With r²SCAN molecular dynamics, we obtain for the recoil ejection of N from the surface of TiN(111), with a full layer of O in the places of the next N (momentum imparted along the outward normal to N lying 2.18 Å below the uppermost atom and held to the surface by 6 N-Ti bonds, 0.93 nm² surface cell at 0 K) (remark: not checked against measurements; it probably has to squeeze past another atom) an energy threshold for recoil-induced ejection (E_thr) of 17.8 eV and a recoil threshold in units of the frozen-atom removal energy of 2.19.
With r²SCAN molecular dynamics, we obtain for the W primary knock-on atom (PKA) in WSe2 (tungsten diselenide) (2H polytype, 6-fold Se-coordinated, 150-atom supercell at 0 K, r2SCAN+rVV10 lattice constants, recoil ~3° off a bond axis, pointing away from that neighbour, 42° from the nearest bond direction, 47° from the c axis, impact parameter 1.4 Å to the Se atom 3.9 Å ahead, single trajectory at a 24.8 eV recoil) a PKA kinetic energy at t = 96.32 fs of 1.19 eV, a PKA kinetic energy at t = 143.34 fs of 0.67 eV, a PKA kinetic energy at t = 210.89 fs of 0.33 eV, a PKA kinetic energy at t = 320.12 fs of 0.36 eV, a PKA kinetic energy at t = 473.75 fs of 0.32 eV and a PKA kinetic energy at t = 706.25 fs of 0.41 eV.
With r²SCAN ΔSCF on r²SCAN+rVV10 geometries, we obtain for an O atom (in C5O5W; bonded to C; O-C 1.14 Å; one of 2 alike) of the adsorbed product of the step W(CO)6 → W(CO)5* + CO on hydroxylated m-HfO2(-111) slab with 2.3 singly coordinated and 2.3 bridge-bonded OH groups per nm² of surface (surface coverage 0.76 nm⁻²) (remark: its lab check passed, but had no case like this; the product may have lower forms) an O 1s core-level binding energy (CLBE, from the surface's pre-adsorption vacuum level, aligned to one measured peak) of 538.53 eV, an O 1s core-level shift with respect to the substrate line of 3.33 eV, an O 1s CLS in the initial-state approximation, relative to the substrate peak of 2.73 eV and an O 1s final-state shift vs. the substrate line of 0.60 eV.
Calculations on the reaction MoBr4* + H* → MoBr3* + HBr* on Si-terminated tetragonal MoSi2(112) precovered with 7.3 H per nm² (lateral cell area: 1.24 nm²) with r²SCAN+rVV10//rev-vdW-DF2 (remark: the same calculation in rev-vdW-DF2 missed its lab check on clean surfaces' barriers; the surface itself rearranges; the layer rearranges into a higher form than its reference, and a lower one may exist; only an estimate, as no saddle converged) yield a barrier height from the separately adsorbed reactants of 2.17 eV.
Calculations on the band of the antisymmetric N-H stretch of hydrogen-bonded NH2 bonded to Hf and Si (one mode per cell) at the reacting site before the step N-HfCl3* + N2H4 → N-HfCl2(NHNH2)* + HCl (earlier: HfCl4 binds at N-H and loses Cl as HCl) on β-Si3N4(0001) with 6.0 NH2 and 6.0 NH per nm² (1.5 nm² cell) with rev-vdW-DF2 (remark: not checked against measurements) yield an out-of-plane IR intensity per cell of 25 km/mol.
With r²SCAN+rVV10, we obtain for the etch step CH3F(g) → CH3 (on 3 W) + F (on 1 W) (CH3F breaking its C-F bond) on clean W(110) surface (A = 1.13 nm² per surface cell) (remark: not checked against measurements) an adsorption energy before reaction (negative if bound) of -0.47 eV and an energy change from the separated reactants to the product of -2.90 eV.
With r²SCAN+rVV10, we obtain for the band of the S-H stretch of weakly hydrogen-bonded SH bonded to Si and Zn (one mode per cell) at the reacting site after the step S-H* + SiMe3(NMe2) → S-SiMe3* + HNMe2 on zinc-blende ZnS(110) with 1 ML of H2S (one per surface Zn), one-third dissociated into SH and H (A_cell = 1.2 nm²) (remark: the product may have lower forms) an ω_harm of 2604 cm⁻¹ and a vibrational wavenumber in the harmonic approximation with hydrogen exchanged for deuterium of 1870 cm⁻¹.
With PBEsol on rescaled r²SCAN geometries, we obtain for N trapped at a vacancy of Hf in HfB2 (space group P6/mmm) (remark: not checked against measurements) a base-10 logarithm of the number of vacancies per host atom needed to bind half of the nitrogen atoms at 100 °C of -17.0, a base-10 logarithm of the number of vacancies per host atom needed to bind half of the nitrogen atoms at 400 °C of -9.8 and a base-10 logarithm of the number of vacancies per host atom needed to bind half of the nitrogen atoms at 800 °C of -6.5.
With harmonic transition-state theory on optB88-vdW//rev-vdW-DF2, we obtain for the elementary step (CH3)2NNH2(ad) → CH3N(CH2)NH2(ad) + H(ad) on acac-modified Mo(110) (ligand density 2.3 nm⁻²) (1.75 nm² cell, acac: acetylacetonate) (remark: the same calculation in rev-vdW-DF2 missed its lab check on clean surfaces' barriers; the layer has a lower arrangement that the search missed; any barrier to entering the layer is left out; may be too fast, as any rise to the separated fragments isn't counted) a log10(sr) at 300 °C, with sr the reactive sticking coefficient without blocking by the layer of -0.2.
With RPBE//rev-vdW-DF2, we obtain for the reaction Mo(N(CH3)2)4(NH)* + H* → Mo(N(CH3)2)3(NH)* + HN(CH3)2* on Mo/N-terminated β-Mo2N(001) (remark: this method puts whole depositions too far uphill) a ΔE_rxn (species adsorbed separately) of -1.49 eV.
Calculations on wurtzite Zn0.67Mg0.33O with cerium substituted on 4.17% of cation sites and a compensating cation-vacancy concentration of 4.17% of cation sites (0 GPa, one Zn28Mg16Ce2O48 quasirandom supercell, spatially uniform +P to −P switching through P6_3/mmc) with LDA (remark: the same calculation in r2SCAN+rVV10 missed its lab check; real films switch at far lower fields) yield a forward-switching intrinsic Ec, from the steepest gradient of the energy–polarization path of 7.7 MV/cm and an intrinsic Ec from the steepest slope of the path (backward) of 10.2 MV/cm.
With GGA-PBEsol, we obtain for the band of the wag of H bonded to Ge and Si (mixed with the torsion of GeH2 bonded to Ge; one mode per cell) at the reacting site after the step Ge2H6(g) → Ge2H5* + H* (at neighbouring atoms of two dimers in one row (bare Si and bare Ge)) on pristine Si(001)(2×1) (A_cell = 2.4 nm²) (remark: not checked against measurements; the product may have lower forms) an out-of-plane IR intensity per cell of 0.1 km/mol.
With optB88-vdW//rev-vdW-DF2, we obtain for the reaction Hf(N(CH3)2)(Cp)* → Hf(N(CH3)2)* + (Cp)* on Hf/N-terminated HfN(100) (remark: the same calculation in rev-vdW-DF2 missed its lab check; close to its periodic image, so may depend on the cell's size) a forward barrier Ea,fwd, referenced to the adsorbed reactant of 1.82 eV.
With PW6B95-D3(BJ)//ωB97X-D3(BJ), we obtain for the product complex of the vapor-phase ligand redistribution SiHCl(CH3)2 + Al(CH3)3 → SiH(CH3)3 + Al(CH3)2Cl (spin-zero state) (remark: not checked against measurements) a relative enthalpy ΔH at 298 K (isolated reactants taken as zero) of -108.0 kJ mol⁻¹.
Calculations on Zn0.67Mg0.33O:Se (wurtzite, 4.17% of anion sites substituted) (zero stress, one Zn32Mg16O46Se2 special quasirandom structure (SQS), single-domain) with GGA-PBEsol (remark: the same calculation in r2SCAN+rVV10 missed its lab check) yield a d33 piezoelectric coefficient of 15.7 pm/V, a d31 piezoelectric coefficient of -7.2 pm/V, a d15 piezoelectric coefficient of -11.3 pm/V and an effective piezoelectric coefficient d33,f of a clamped film along c of 7.96 pm/V.
Calculations on rhodium diffusing interstitially in cubic ZrC (zirconium carbide) (space group Fm-3m) with RPBE on r²SCAN geometries (remark: not checked against measurements) yield an Em (3D) of 1.46 eV, a transition-state solution energy of Rh, highest saddle, vs. elemental bulk Rh of 7.54 eV, an energy of the true interstitial relative to the lowest-energy configuration, in which it occupies a host site of 0.94 eV and a diffusion barrier between interstitial sites, excluding paths that rest on a host atom's site of 0.52 eV.
Calculations on α-Ga2O3 (R-3c) with 1.56 at.% of the Ga sublattice occupied by Hf (6.5×10^20 cm^-3) (periodic array of neutral dopants, at the undoped r2SCAN lattice, site symmetry 3) with r²SCAN (remark: not checked against measurements) yield a mean nearest-neighbour distance of hafnium of 2.057 Å, a min. NN distance of Hf of 1.991 Å, a maximum Hf–ligand bond length of 2.123 Å, a distance of Hf from the ideal lattice position of 0.02 Å and an avg. NN bond length of the replaced host atom (undoped) of 1.999 Å.
With r²SCAN, we obtain for H trapped at a vacancy of N in Ta5N6 (space group P63/mcm) (H next to 4 Ta, including the vacancy's formation, H taken from H2 gas, removed N referred to the pure element) (remark: not checked against measurements; the real crystal is probably full of vacancies, unlike this ideal one) an E_sol (no ZPE) of 2.01 eV and a dissolution energy including zero-point vibrational energy of 2.06 eV.
With HSE06, we obtain for a barium-for-aluminum substitution (BaAl) in cubic aluminum phosphide (remark: not converged with the cell's size; not checked against measurements) a (0/+) thermodynamic transition level above the valence band edge of 0.82 eV and a (0/+) thermodynamic transition level below the conduction band edge of 1.46 eV.
With PBEsol on rescaled r²SCAN geometries, we obtain for an unsupported (111) film with a thickness of 1.19 nm, made of cubic Ag (silver) (space group Fm-3m) (slab of 5 atomic layers, ordered N adlayer (6.9 atoms/nm²) on the top surface, 300 K, transport along [10-1]) (remark: not checked against measurements; functionals differ widely on its moments) a ballistic conductance per unit width at E − EF = -0.2 eV of 8.49 G₀/nm, a ballistic conductance per unit width at E − EF = -0.1 eV of 8.50 G₀/nm, a ballistic conductance per unit width at E − EF = +0.1 eV of 7.83 G₀/nm and a ballistic conductance per unit width at E − EF = +0.2 eV of 8.35 G₀/nm.
Calculations on an N atom (bonded to 3 Ga at 1.90 to 1.92 Å and 1 Hf at 2.61 Å; 0.0 Å from the defect's centre; 0.9 Å into the GaN from the interface at the N face (000-1) of GaN) at an N dangling bond (backed by three Ga) (charge -1; 0.9 Å into the GaN from the interface at the N face (000-1) of GaN) in a stack of HfO2 on (0001) GaN with HSE06 ΔSCF (remark: atoms' shifts narrowly missed their lab check; one small model of the interface) yield a N 1s chemical shift relative to the same atom in the absence of the defect of -1.86 eV.
Calculations on an ordered monolayer of the phosphonic acid C12H11O3P (R-PO(OH)2 → RPO3H* + H*, R = biphenyl-4-yl, H* on a surface anion) on bare rutile SnO2(110) (3.11 molecules per nm², 2 per cell) with BEEF-vdW on rev-vdW-DF2 geometries (remark: this kind of calculation missed its lab check; sensitive to the slab's thickness; such changes were mostly too negative; a proton has passed between the heads, so the equation gives their average form) yield a work function change upon coating (vacuum level shift, no band bending) of -1.79 eV.
Calculations on interfacial Nb in the Cu(111)/Ta-TaN(0001) coincidence interface (Ta-terminated TaN, WC structure type) (area per solute 0.66 nm², supercell with 4:3 surface cells, rotation angle 30°, in-plane strains in TaN of -0.6% and -0.6%) with r²SCAN (remark: this method missed its lab check; an idealized interface, with no sites tried inside the TaN; the host has moments that may be an artifact; the conductor would break within itself first) yield a free-surface minus interface segregation energy per solute atom (Rice-Wang, negative = embrittling), with the solute on the TaN fracture surface of 0.20 eV and a change in interfacial work of separation ΔW_sep per area, solute on the TaN side after fracture of 0.05 J/m^2.
Calculations on the reaction Cl* + AlMe2* → AlMe2Cl (ligand's removal by a reducing agent's fragment; following AlMe2Cl → AlMe2* + Cl*; the grafted Al is bonded to three Rh of the surface) on bare Rh(111) (0.99 nm² cell) with r²SCAN+rVV10 (remark: not checked against measurements; r2SCAN+rVV10's magnetism here may be an artefact) yield an E_rxn to fully separated products of 2.58 eV, an E_rxn, adsorbed final state, no desorption of 0.12 eV and a ΔE_des of the gaseous product of 2.46 eV.